| Compound | Symmetry | Case | Theory | Remark | Result | lab value |
|---|---|---|---|---|---|---|
| α-aluminum fluoride | - | O$_{\mathrm{F}}$, sublattice concentration 1/24 | HSE06 | - | calculated widest gap in the density of states around E$_F$ 4.818 eV; calculated energy separation between the highest filled and lowest empty states 3.885 eV; total spin magnetic moment of the cell 1 μB; maximum local spin moment 0.751 μB | undoped AlF3 (R-3c): band gap 11.0 eV (approximate value) |
| I$_2$N$_2$S | No. 14 | 2D sheet, 1 monolayer | rev-vdW-DF2 | - | electron effective mass 1.10 m0 | - |
| Bi$_2$NiTi$_6$ | No. 157 | neutral V$_{\mathrm{Ti}}$ (13-fold site), 27-atom supercell, elemental reference states | r2SCAN | - | formation energy 1.70 eV | - |
| Ca$_3$GaIn$_2$Zn$_9$ | No. 42 | - | PBEsol | - | atomic volume 19.6 Å3/atom | - |
| (100)-oriented C$_4$NbTa$_2$Ti surface | No. 119 | 4.4 Å thick film | HSE12s | doubtful: it includes the strain energy of another functional's geometry | surface energy per unit area 1.98 J/m² | - |
| NNb$_8$ | No. 136 | Ta$_{\mathrm{Nb}}$ (14-fold site), sublattice concentration 1/32 | PBEsol | - | electronic DOS in a window of about ±0.4 eV centered on the Fermi energy 0.880 states/eV per atom | - |
| NiBiF5 | C2/c | Cl substituting for F (site 1 of 3), 1 in 20 | r2SCAN | not the ground state | substitution energy 2.25 eV | - |
| MgLa2Zn | Fm-3m | - | PET-MAD-S 1.6 (machine-learned potential) | without LO-TO splitting | ω$_{max}$(Γ) 191 cm^-1 | - |
| AuCu$_2$Zn | No. 139 | In$_{\mathrm{Au}}$, sublattice concentration 1/8 | HSE06 | - | electronic DOS in a window of about ±0.4 eV centered on the Fermi energy 0.246 states/eV per atom | - |
| D019 trititanium aluminide | - | neutral Al$_{\mathrm{Ti}}$, Al-rich case, periodic cell with 24 atoms | r2SCAN | - | formation energy -0.64 eV | - |
| barium orthosilicate (Ba$_2$SiO$_4$) | No. 11 | B$_{\mathrm{Si}}$, sublattice concentration 1/8 | LDA | - | calculated widest gap in the density of states around E$_F$ 3.696 eV; calculated energy separation between the highest filled and lowest empty states 0.088 eV | - |
| Al$_5$CoTaTi$_3$ | No. 99 | - | PBEsol+DMFT | - | maximum dynamically screened moment of a d shell in the paramagnetic state 0.322 μB; largest equal-time local magnetic moment of any d shell 1.667 μB; QP mass enhancement 1.314 | - |
| RbBaBr3 | Pmmn | Cs substituting for Rb, 1 in 6 | HSE06 | - | substitution energy -0.15 eV | - |
| In8As5Sb3 | Pm | Ga substituting for In (site 8 of 8), 1 in 16 | r²SCAN+rVV10 | doubtful: it includes the strain energy of another functional's geometry | substitution energy 0.07 eV | - |
| GeInS$_3$ | No. 12 | - | r²SCAN+D3(BJ) | - | atomic volume 22.6 Å3/atom | - |
| HoS$_2$Tl | No. 166 | - | HSE06 | not the ground state | maximum local spin moment 3.997 μB | - |
| (10$\bar{1}$0)-oriented CN$_2$Nb$_3$ surface | No. 189 | 17.8 Å thick film | r2SCAN | - | surface energy per unit area 2.82 J/m² | - |
| Pd$_3$Se$_2$ | No. 63 | - | r²SCAN+SOC | - | electronic DOS in a window of about ±0.2 eV centered on the Fermi energy 0.591 states/eV per atom | - |
| BaLiP | No. 187 | Sr$_{\mathrm{Ba}}$, sublattice concentration 1/8 | r²SCAN+rVV10 | - | substitution energy 0.09 eV | - |
| InLi$_2$Ni | No. 216 | - | r2SCAN | - | electronic DOS in a window of about ±0.4 eV centered on the Fermi energy 0.441 states/eV per atom | - |
| Y5AgSe2S2 | C2/m | - | PET-MAD-S 1.6 (machine-learned potential) | - | ΔE$_f$ -1.76 eV atom⁻¹ | - |
| lanthanum titanium trioxide (LaTiO$_3$) | No. 2 | neutral V$_{\mathrm{La}}$, 30-atom supercell, elemental reference states | MACE-MPA-0 (machine-learned potential) | - | formation energy 3.13 eV | - |
| tungsten diarsenide (WAs$_2$) | No. 12 | Li$_{\mathrm{W}}$, sublattice concentration 1/12 | TM | - | electronic DOS in a window of about ±0.4 eV centered on the Fermi energy 0.372 states/eV per atom | - |
| (110)-oriented BPSi$_2$ surface | No. 122 | 12.3 Å thick film | r2SCAN | - | average distance from each atom to its closest neighbor 2.039 Å; extent of the slab's atomic coordinates along the surface normal 10.96 Å; minimum distance between any two atoms 1.885 Å | - |